Ca2Pd2Ag (Immm, no. 71) by DFT (r2SCAN) -> ΔE_f -0.6 eV atom⁻¹
CsTlCd2Br6 (Fm-3m, no. 225) by HSEsol -> ΔE_f -1.1 eV atom⁻¹
Ba2CaWO6 (Fm-3m, no. 225) by hybrid DFT (HSE06) -> ΔE_f -2.9 eV atom⁻¹
KPdOsCl7 (P4_2/mmc, no. 131) by DFT (r2SCAN) -> ΔE_f -0.9 eV atom⁻¹
BaCo4TiO7 (F-43m, no. 216) by r2SCAN+U -> ΔE_f -2.0 eV atom⁻¹
Y2ScOs3 (P6_3/mmc, no. 194), without spin polarization by DFT (r2SCAN) -> ΔE_f -0.3 eV atom⁻¹
Ba2CuPdO4 (P-1, no. 2) by DFT (r2SCAN) -> ΔE_f -1.8 eV atom⁻¹
CaFeF5 (C2/c, no. 15) by DFT (r2SCAN) -> ΔE_f -3.3 eV atom⁻¹
Si3H3OBr7·H2O (P1) by r2SCAN+D4 -> ΔE_f -0.9 eV atom⁻¹
PbSc2O4 (Cmcm, no. 63) by DFT (r2SCAN) -> ΔE_f -3.0 eV atom⁻¹
CaAuSi (Imm2, no. 44) by DFT-PBE -> ΔE_f -0.7 eV atom⁻¹
Li2B2O5 (Cmcm, no. 63) by DFT-PBE -> ΔE_f -2.0 eV atom⁻¹
Co3Fe2F15 (P-1, no. 2) by r2SCAN+U -> ΔE_f -2.3 eV atom⁻¹
RbPbSb (Pnma) by r2SCAN+rVV10 -> ΔE_f -0.4 eV atom⁻¹
AgTaO3 (R-3c, no. 167) by r2SCANh -> ΔE_f -2.3 eV atom⁻¹
Rb2MoSe4 (Pnma) by HSEsol -> ΔE_f -0.9 eV atom⁻¹
BeSiO3 (C222_1, no. 20) by r2SCAN0 -> ΔE_f -2.9 eV atom⁻¹
Ag3BiS3 (P-1, no. 2) by r2SCAN+D4 -> ΔE_f -0.2 eV atom⁻¹
LaThAl2 (Amm2, no. 38), without spin polarization by DFT (r2SCAN) -> ΔE_f -0.3 eV atom⁻¹
Li3FeF6 (P2_1/c, no. 14) by r2SCAN+U -> ΔE_f -3.0 eV atom⁻¹
LuYAl2O6 (P2_1/m, no. 11) by DFT-PBE -> ΔE_f -3.3 eV atom⁻¹
NiVReO6 (P42nm) by DFT (r2SCAN) -> ΔE_f -1.9 eV atom⁻¹
C5H11N (P2_1/c, no. 14) by r2SCAN+rVV10 -> ΔE_f -0.2 eV atom⁻¹
TlYZrS6 (Pmmm) by r2SCAN+rVV10 -> ΔE_f -1.4 eV atom⁻¹